DFT results

CaSiB<sub>2</sub>O<sub>6</sub>(01-18) slab in R-3 by r2SCAN => E<sub>surf</sub> 0.94 J/m2
Y3GaN in Pm-3m, (110) surface by r2SCAN => E<sub>surf</sub> 1.34 J/m2
BiY<sub>2</sub>O<sub>2</sub>(103) slab in I4/mmm by r2SCAN => E<sub>surf</sub> 0.84 J/m2
Zr2Pt in I4/mcm, (101) surface by r2SCAN => E<sub>surf</sub> 1.84 J/m2
Bi<sub>3</sub>PbMg<sub>5</sub>Li<sub>3</sub>(02-21) slab in R3m by r2SCAN (remark: may be polar) => E<sub>surf</sub> 0.49 J/m2
Co2Ga2Ge in P-3m1, (10-10) surface, no spin by r²SCAN+rVV10 => E<sub>surf</sub> 1.82 J/m2
Al27AsP26 in F-43m, (110) surface by r2SCAN => E<sub>surf</sub> 1.04 J/m2
ZrSiS(001) slab in P4/nmm by PBEsol => E<sub>surf</sub> 0.46 J/m2
orthorhombic Mo<sub>2</sub>C(111) slab by r2SCAN => E<sub>surf</sub> 2.73 J/m2
InHg<sub>2</sub>AgTe<sub>4</sub>(001) slab in I-42m by r2SCAN => E<sub>surf</sub> 0.13 J/m2
VCdCuO<sub>4</sub>(010) slab in Cmcm by r2SCAN => E<sub>surf</sub> 0.49 J/m2
AgCuZnGeSe4 in I-4, (102) surface by r²SCAN+rVV10 => E<sub>surf</sub> 0.55 J/m2
CaSn3 in Pm-3m, (111) surface by r2SCAN => E<sub>surf</sub> 0.48 J/m2
TiHf<sub>2</sub>N<sub>2</sub>(001) slab in Immm by r2SCAN => E<sub>surf</sub> 1.62 J/m2
In<sub>2</sub>Mg<sub>3</sub>Ge<sub>3</sub>(201) slab in Pnma by r2SCAN => E<sub>surf</sub> 0.65 J/m2
Sc<sub>2</sub>ZnSe<sub>4</sub>(311) slab in Fd-3m by r2SCAN => E<sub>surf</sub> 0.62 J/m2
Sr2GdMoO6 in P21/c, (111) surface by r2SCAN => E<sub>surf</sub> 0.99 J/m2
BiCsSiS<sub>4</sub>(010) slab in P2<sub>1</sub>/c by r²SCAN+rVV10 (remark: perhaps lowered by a distortion) => E<sub>surf</sub> 0.28 J/m2
ferrielectric InCuP<sub>2</sub>S<sub>6</sub>(001) slab by r2SCAN => E<sub>surf</sub> 0.04 J/m2
Ru<sub>2</sub>Sc<sub>7</sub>Te<sub>2</sub>(051) slab in Imm2 by r2SCAN => E<sub>surf</sub> 0.95 J/m2
ScMn2B2 in I4/mmm, (112) surface by r2SCAN => E<sub>surf</sub> 2.18 J/m2
AlFeTm(111) slab in Amm2 by r2SCAN => E<sub>surf</sub> 1.65 J/m2
CaGa2P2 in P63/mmc, (21-30) surface by r2SCAN => E<sub>surf</sub> 0.93 J/m2
Rb<sub>3</sub>Se<sub>2</sub>H(102) slab in P2<sub>1</sub>/c by r²SCAN+rVV10 => E<sub>surf</sub> 0.30 J/m2
Sc<sub>2</sub>O<sub>5</sub>Se(100) slab in P2<sub>1</sub>/c by r2SCAN => E<sub>surf</sub> 0.58 J/m2
Mn5Fe in Cmmm, (010) surface by r2SCAN => E<sub>surf</sub> 1.84 J/m2
CuPrSe<sub>2</sub>(011) slab in P2<sub>1</sub>/c by r2SCAN => E<sub>surf</sub> 0.47 J/m2
NiTa<sub>11</sub>Si<sub>24</sub>(11-2) slab in C2, NM calculation by r2SCAN => E<sub>surf</sub> 1.95 J/m2
AgBaP(10-12) slab in P6<sub>3</sub>/mmc by r2SCAN => E<sub>surf</sub> 0.65 J/m2
InGa<sub>3</sub>N<sub>20</sub>O<sub>56</sub>(101) slab in I-4 by r²SCAN+rVV10 (remark: may be polar) => E<sub>surf</sub> 0.27 J/m2
Pd<sub>2</sub>Se<sub>3</sub>(001) slab in Pmmn by r²SCAN+rVV10 => E<sub>surf</sub> 0.14 J/m2
Pb<sub>3</sub>SrS<sub>4</sub>(01-15) slab in R-3m by r²SCAN+rVV10 => E<sub>surf</sub> 0.48 J/m2